Within r2SCAN, Ti4AuZnC2 in P-6m2 is found to have a lattice constant a of 3.053 Å and a lattice constant c of 13.64 Å. Within HSE06, a zinc dopant on a boron site in LiBaBO₃ in P2₁/c, monoclinic (site fraction 1/8) is found to have a lattice constant a of 6.576 Å, a lattice constant b of 7.176 Å, a lattice constant c of 7.496 Å, a mean distance from the doped site to its 3 nearest neighbours of 1.794 Å and a change in volume per atom of 2.780 %. Within r2SCAN, SrLaAs2O8 in I-4 is found to have a lattice constant a of 5.219 Å and a lattice constant c of 11.98 Å. The point defect O(S) (site 3 of 3) in Cu2SiS3 in Fdd2 (1/12 substitution) was studied in HSE06, where its lattice constant a equals 7.523 Å, its lattice constant b equals 22.78 Å, its lattice constant c equals 10.01 Å, its mean distance from the doped site to its 4 nearest neighbours equals 2.347 Å and its change in volume per atom equals 0.021 %. Within r2SCAN, the point defect Te(P) in wurtzite BP (1/18 substitution) is found to have a lattice constant a of 3.223 Å, a lattice constant c of 5.310 Å, a mean distance from the doped site to its 4 nearest neighbours of 2.188 Å and a change in volume per atom of 2.620 %. Cu substituting for Ir (next to 2 In and 10 Ir) in Ir8In in I4/mmm (1 in 24) was studied in r2SCAN, where its lattice constant a equals 8.267 Å, its lattice constant c equals 3.887 Å, its mean distance from the doped site to its 12 nearest neighbours equals 2.760 Å and its change in volume per atom equals -0.375 %. The point defect Zn(In) (site 3 of 3) in In3GaAs4 in P-4m2 (1/12 substitution) was studied in r2SCAN, where its lattice constant a equals 4.199 Å, its lattice constant c equals 24.11 Å, its mean distance from the doped site to its 4 nearest neighbours equals 2.470 Å and its change in volume per atom equals -1.588 %. Within r2SCAN, Ag substituting for Zn in Y2ZnAl in Fm-3m (1 in 8) is found to have a lattice constant a of 7.192 Å, a mean distance from the doped site to its 8 nearest neighbours of 3.140 Å and a change in volume per atom of 0.471 %. The point defect Sn(Si) in Ti2CSi MAX phase (1/8 substitution) was studied in r2SCAN, where its lattice constant a equals 3.062 Å, its lattice constant c equals 12.91 Å, its mean distance from the doped site to its 6 nearest neighbours equals 2.788 Å and its change in volume per atom equals 1.951 %. InAl2PSb2 in P3m1 was studied in HSE06, where its lattice constant a equals 4.276 Å, its lattice constant c equals 10.60 Å, its density equals 4.386 g/cm³, its mean distance to the nearest neighbour equals 2.596 Å and its shortest distance between two atoms equals 2.548 Å. The point defect Cu(Ag) in MgAg2SiSe4 in I-42m (Cu doping level: 10%) was studied in HSE06, where its lattice constant a equals 5.771 Å, its lattice constant c equals 11.99 Å, its mean distance from the doped site to its 4 nearest neighbours equals 2.470 Å and its change in volume per atom equals -1.253 %. Within r2SCAN, Br substituting for I (1-fold site) in AgTl2I3 in R-3 (1 in 18) is found to have a lattice constant a of 10.57 Å, a lattice constant c of 19.94 Å, a mean distance from the doped site to its nearest neighbour of 2.652 Å and a change in volume per atom of -1.065 %. Within PBEsol, a slab model of the (100) surface of BaMg2Ge2 (around 9 Å in thickness) is found to have a lattice constant a of 4.630 Å, a lattice constant b of 11.35 Å, a mean distance to the nearest neighbour of 2.791 Å and a height between the outermost atoms of 7.000 Å. Within PBEsol, a slab model of the (111) surface of Ti6In2N (with a thickness of about 10 Å, orientation given in the ordered crystal's own axes) is found to have a lattice constant a of 5.847 Å, a mean distance to the nearest neighbour of 2.240 Å and a height between the outermost atoms of 7.819 Å. Ru substituting for Rh in RhAsS in Pca21 (1 in 8) was studied in r2SCAN, where its lattice constant a equals 5.809 Å, its lattice constant b equals 5.819 Å, its lattice constant c equals 5.802 Å, its mean distance from the doped site to its 6 nearest neighbours equals 2.410 Å and its change in volume per atom equals 0.071 %. The point defect S(O) (site 2 of 2) in orthorhombic SrZrO3 in Pnma (1/24 substitution) was studied in HSE06, where its lattice constant a equals 5.911 Å, its lattice constant b equals 8.182 Å, its lattice constant c equals 5.862 Å, its mean distance from the doped site to its 2 nearest neighbours equals 2.420 Å and its change in volume per atom equals 2.753 %.